## Cl-terminated Si(100)-(2×1) (one Cl per dimer atom) vs. a-SiO2 (4.1 OH/nm²), initial uptake of Ge2H6 with no inhibitor, precursor gas at 10 Pa
transition-state theory on optB88-vdW//r2SCAN+rVV10 (no better than guessing on published processes) results
remark: r2SCAN+rVV10 missed its lab check on sticking probabilities; first steps on ideal surfaces, not a film's selectivity; one patch of a glass that a learned potential made; the limits are for a further step that takes 1 s or no time; the slab has a lower form; this approach missed its lab check on selectivity; uptake on Cl-terminated Si may be too low
lower bound on log10 of the ratio of the uptake rate on Cl-terminated Si to that on SiO2 at 400 °C: -9.1
lower bound on log10 of the ratio of the uptake rate on Cl-terminated Si to that on SiO2 at 500 °C: -9.6
lower bound on log10 of the ratio of the uptake rate on Cl-terminated Si to that on SiO2 at 600 °C: -10.1
upper limit on the base-10 logarithm of the ratio of precursor uptake rates on chlorine-passivated silicon versus SiO2 at 400 °C: -1.2
upper limit on the base-10 logarithm of the ratio of precursor uptake rates on chlorine-passivated silicon versus SiO2 at 500 °C: -1.0
upper limit on the base-10 logarithm of the ratio of precursor uptake rates on chlorine-passivated silicon versus SiO2 at 600 °C: -0.9